Crystal & Symmetry & Case & Theory & Result \\
\hline
Fe2Ni2H & P4/mmm, #123 & - & DFT (PBE) & density 8.03 g/cc; decomposition energy (negative if stable) 39 meV per atom; E_coh 4.34 eV per atom; D(E_F) 0.68 per eV per atom \\
Mg3B4O9 & C2/c, #15 & compare: mixture & RPBE & RPBE equilibrium volume 10.57 Å3/atom; RPBE formation energy -2.406 eV per atom \\